Computed values

We ran DFT-r2SCAN on the (001) facet of HfSb2 in C2/m and found that its surface energy is 0.26 J/m².
When the (0001) facet of Mg2VB5 in R-3m is calculated with DFT-r2SCAN, the surface energy is 0.92 J/m².
When the (101) surface of Na2LiBa4AgTe4F4 in P222 is calculated with DFT-r2SCAN, the surface energy is 0.47 J/m².
We ran DFT-r2SCAN on the (10-10) facet of Mg3Ni3Al2 in R-3m (NM calculation) and found that its surface energy is 1.51 J/m².
When the (331) surface of Li2PtSb in F-43m is calculated with r2SCAN+rVV10, the surface energy is 0.92 J/m².
We ran DFT-r2SCAN on the (0001) facet of TlY2Pa3O12 in P-3m1 (remark: may be polar) and found that its surface energy is 0.88 J/m².
When the (110) surface of Mg8Cd8Sn16P31N in P1 is calculated with DFT-r2SCAN, the surface energy is 0.75 J/m².
We ran r2SCAN+rVV10 on the (3-2-12) facet of (SF6)(F2) in R-3 and found that its surface energy is 0.09 J/m².
When the (10-11) facet of Zr2BS in P6_3/mmc is calculated with DFT-r2SCAN, the surface energy is 1.92 J/m².
When the (210) facet of ZrVZn4 in F-43m is calculated with DFT-r2SCAN, the surface energy is 1.81 J/m².
When the (001) facet of Ba2AlSbTe2 in Pnma is calculated with r2SCAN+rVV10, the surface energy is 0.47 J/m².
We ran DFT-r2SCAN on the (101) facet of CaBe2Ge2-type TbIr2Si2 and found that its surface energy is 1.91 J/m².
When the (0001) facet of V2B5 in P6/mmm is calculated with DFT-r2SCAN, the surface energy is 1.44 J/m².
When the (10-13) facet of Ho2ScHfRe6Os2 in P3m1 is calculated with DFT-r2SCAN, the surface energy is 2.64 J/m².
When the (001) facet of HfZr2Si4Se in I-4m2 is calculated with DFT-r2SCAN, the surface energy is 0.28 J/m².
When the (01-12) facet of LaYO3 in R-3 is calculated with DFT-r2SCAN, the surface energy is 1.01 J/m².
We ran r2SCAN+rVV10 on the (102) surface of IrOsSbTeS2 in P21 and found that its surface energy is 1.54 J/m².
When the (10-2) facet of Zr2GeSeS4 in P2_1/m is calculated with DFT-r2SCAN, the surface energy is 0.08 J/m².
When the (210) facet of AlThF7 in P2_12_12_1 is calculated with DFT-r2SCAN, the surface energy is 0.56 J/m².
When the (001) facet of Nb2Ag2Hg7Pb5S4 in Pm is calculated with DFT-r2SCAN, the surface energy is 0.06 J/m².
When the (11-2) facet of Se3S in C2 is calculated with r2SCAN+rVV10, the surface energy is 0.22 J/m².
We ran DFT-r2SCAN on the (110) facet of Ca17CuMo5ReO36 in P1 (remark: may be polar) and found that its surface energy is 0.96 J/m².
We ran DFT-r2SCAN on the (120) facet of ZnBeTe2 in Pmn2_1 and found that its surface energy is 0.29 J/m².
When the (20-21) facet of Sc3Pt in P6_3/mmc is calculated with DFT-r2SCAN, the surface energy is 1.15 J/m².
We ran DFT-r2SCAN on the (10-11) facet of CrZr15O6N18 in R3 (NM calculation) and found that its surface energy is 1.49 J/m².
We ran DFT-r2SCAN on the (10-10) facet of 2H-AuAlO2 and found that its surface energy is 1.06 J/m².
We ran DFT-r2SCAN on the (10-11) facet of Nb5GaGe3 in P6_3/mcm and found that its surface energy is 1.88 J/m².
When the (102) facet of RhCuZn2Sb2 in I-42d is calculated with r2SCAN+rVV10, the surface energy is 1.09 J/m².
When the (010) surface of Al39AsP40 in Cm is calculated with DFT-r2SCAN, the surface energy is 0.82 J/m².
We ran DFT-r2SCAN on the (114) surface of CaPd9Hg2 in I4/mmm and found that its surface energy is 1.23 J/m².
When the (110) facet of SrLaAlGeO6 in F-43m is calculated with DFT-r2SCAN, the surface energy is 1.58 J/m².
We ran r2SCAN+rVV10 on the (10-11) surface of Ca3TeSeS in P63mc (remark: may be polar) and found that its surface energy is 0.83 J/m².